DFT results

Formula & Space group & System & Functional & Remark & Result \\
\hline
ordered Ta$_{1.5}$Nb$_{0.5}$VN$_3$ & P$\bar{6}$ & - & HSE06 & - & calculated band gap 0.00 eV \\
SrLaPd$_2$As$_2$ & P$\bar{3}$m1 & - & PBEsol & - & lowest optical phonon at the zone centre (negative if imaginary) 72.87 cm⁻¹; resistivity from phonons at 300 K (in the basal plane) 15.08 μΩ cm; resistivity from phonons at 300 K (along c) 741.4 μΩ cm; electron-phonon coupling constant λ 0.247; electrons' mean free path at 300 K 13.06 nm \\
chalcopyrite MgSnAs$_2$ & - & - & LAK & - & calculated smallest direct gap 1.354 eV \\
Ga$_7$P$_2$Bi$_3$Sb$_2$ & R3m & - & PET-MAD-S 1.6 (machine-learned potential) & - & elastic constant C44 29.13 GPa; Poisson's ratio (Hill average) 0.248; longitudinal speed of sound in a polycrystal 3.860 km/s; transverse speed of sound in a polycrystal 2.234 km/s; elastic Debye temperature 244.3 K \\
ordered Hg$_{0.25}$Zn$_{0.75}$Se$_{0.25}$Te$_{0.75}$ & Pmm2 & shear strain of +1.12% between the [100] and [010] directions & SevenNet-l3i5 (machine-learned potential) & - & lowest optical phonon at the zone centre (negative if imaginary) 26.62 cm⁻¹ \\
Ba$_2$Mn$_4$PbGe$_3$ & Amm2 & - & PBEsol & - & formation energy -0.13 eV/atom \\
ordered In$_{0.2}$Al$_{0.8}$As$_{0.8}$Sb$_{0.2}$ & R3m & - & HSE06 & - & calculated smallest direct gap 1.354 eV \\
Mg2AgAlSe4 & I-42m & +0.8% biaxial strain in the (001) plane & HISS & - & volume 25.5 Å³/atom \\
orthorhombic silicon disulfide & - & +1.5% strain applied along the [100] axis & LDA & doubtful: it relaxed to a cell whose proportions differ from the given one's by over 8% & lowest optical phonon at the zone centre (negative if imaginary) 78.18 cm⁻¹ \\
ScTiCo$_4$ & F$\bar{4}$3m & - & HSE06 & - & calculated band gap 0.00 eV \\
Y2InGaSe & Cm & - & MS1 & doubtful: it includes the strain energy of another functional's geometry & energy of mixing from Y2Ga2Se and Y2In2Se in the R-3m structure 12.05 meV/atom \\
Zn$_2$ScGa$_3$O$_8$ & R$\bar{3}$m & - & r2SCAN & - & hole mass (harmonic mean over directions) 1.505 m_e \\
SrInSn$_4$ & C2/m & - & vdW-DF2 & - & density of states within about 0.4 eV of the Fermi level 0.427 states/eV per atom \\
Y3Zn2CdIn6 & C2/m & +2% uniaxial strain along [010] & r²SCAN+D3(BJ)-ATM & - & volume 22.8 Å³/atom \\
RbKSe & Pnma & - & HSE12s & - & transverse speed of sound in a polycrystal 1.701 km/s; elastic Debye temperature 170.3 K \\
InGa4AsSb4 & R3m & - & SCAN & - & density of states within about 0.2 eV of the Fermi level 0.040 states/eV per atom \\